Computed values

When indium metal (I4/mmm) (body-centred tetragonal structure, in tension along [001], other stresses relaxed) is calculated with r²SCAN (remark: in r2SCAN the structure is unstable, or nearly so, even before it's strained), the spacing of the In-In neighbours stretched most by the load at 0% strain in tension is 3.401 Å, the spacing of the In-In neighbours stretched most by the load at 1% strain in tension is 3.413 Å, the spacing of the In-In neighbours stretched most by the load at 2.5% strain in tension is 3.432 Å, the spacing of the In-In neighbours stretched most by the load at 5% strain in tension is 3.467 Å, the spacing of the In-In neighbours stretched most by the load at 7.5% strain in tension is 3.504 Å and the spacing of the In-In neighbours stretched most by the load at 10% strain in tension is 3.543 Å.